According to ωB97M-V//ωB97X-D3(BJ), gaseous BCl2(NHtBu) (name: (tert-butylamino)dichloroborane) has a N(2p) character of the hole left by vertical ionisation of 59 %, a Cl(3p) character of the hole left by vertical ionisation of 17 %, a C(2p) character of the hole left by vertical ionisation of 15 % and an RMS radius of the orbital vacated by vertical ionization of 1.8 Å.

At the ωB97M-V//ωB97X-D3(BJ) level, gaseous MoO2(NMe2)2 (name: bis(dimethylamido)dioxomolybdenum) shows a N(2p) character of the hole left by vertical ionisation of 74 %, a H(1s) character of the hole left by vertical ionisation of 17 %, an O(2p) character of the hole left by vertical ionisation of 4 % and an RMS radius of the orbital vacated by vertical ionization of 2.2 Å.

At the ωB97M-V//ωB97X-D3(BJ) level, gaseous HfF2(NMe2)2 (name: bis(dimethylamido)difluorohafnium) shows a N(2p) character of the hole left by vertical ionisation of 68 %, a H(1s) character of the hole left by vertical ionisation of 18 %, a Hf(5d) character of the hole left by vertical ionisation of 7 % and an RMS radius of the orbital vacated by vertical ionization of 1.5 Å.

According to ωB97M-V//ωB97X-D3(BJ), gaseous Hdmamp (name: 1-dimethylamino-2-methyl-2-propanol) has a N(2p) character of the hole left by vertical ionisation of 63 %, a H(1s) character of the hole left by vertical ionisation of 19 %, a C(2p) character of the hole left by vertical ionisation of 9 % and an RMS radius of the orbital vacated by vertical ionization of 1.6 Å.